Calculated properties

r2SCAN+D3(BJ)-ATM gives the (10-10) surface of BaRuV2O8 (space group P-3m1, #164) (thickness t = 4.8 Å) (remark: doubtful: it includes the strain energy of another functional's geometry) a surface energy of 1.48 J m-2.
rVV10 predicts that a Sb-for-Te substitution (site 6 of 7) in ordered W0.5Mo0.5S0.25Te1.75 (space group P1, #1) (substituted fraction x = 1/14) (remark: doubtful: it relaxed to a cell whose proportions differ from the given one's by over 8%) has a cell spin magnetic moment of 0.359 Bohr magnetons and a largest atomic spin magnetic moment of 0.071 Bohr magnetons.